DFT results

According to r²SCAN+rVV10, a free-standing (101) slab of tetragonal (P42/nmc) HfO₂ with 5 cation layers (indexed on a 3.6 × 3.6 × 5.2 Å cell, with 4 × (O added as a peroxide) on each face per 45 Å² cell) (remark: not checked against measurements; it may have no barrier to the lower form; only metastable) has a mean bond length in cation layer 1 (counted from the surface, mean of both faces) of 2.141 Å, a mean bond length in cation layer 2 (counted from the surface, mean of both faces) of 2.142 Å and a mean bond length in cation layer 3 (counted from the surface, mean of both faces) of 2.145 Å.